tetragonal Al$_5$N$_2$P$_2$Sb (I-4m2, no. 119)
functional: PBEsol
remark: doubtful
density of states within about 0.2 eV of the Fermi level: 0.159 states/eV per atom